Computed values

Calculations on GaSeCl in P2$_{1}$/m, No. 11 (constrained to the GaSCl lattice) with HSE06+D3 yield a theoretical E$_{g}$^dir of 3.580 eV.
Calculations on ordered Mg$_{1.75}$Zn$_{0.25}$Si in P-43m, No. 215 with M08-SO yield a theoretical E$_{g}$^dir of 1.688 eV.
With HSE06, we obtain for Ga2MoWO8F2 in P-4m2 (-0.8% uniaxial strain along [100]) a theoretical E$_{g}$^dir of 4.952 eV, an E(ε) − E(0) of 0.430 meV atom⁻¹ and a uniaxial stress σ (positive in tension) of -1.340 GPa.
Calculations on KAgSiF6 in P312 with HISS yield a theoretical E$_{g}$^dir of 6.371 eV.
With PBEsol+D3(BJ), we obtain for BaMg$_{2}$S$_{3}$ in P-3m1, No. 164 a theoretical E$_{g}$^dir of 1.831 eV.
With PBE0+SOC, we obtain for Cs$_{2}$CaH$_{2}$F$_{2}$ in I4/mmm, No. 139 (under 4 GPa pressure) a theoretical E$_{g}$^dir of 5.295 eV.
With LDA, we obtain for SrAgSCl in P4/nmm (+1.2% uniaxial strain along [001]) a theoretical E$_{g}$^dir of 1.012 eV.
Calculations on BaAu$_{2}$SnS$_{4}$ in I222, No. 23 with r2SCAN0 yield a theoretical E$_{g}$^dir of 3.016 eV.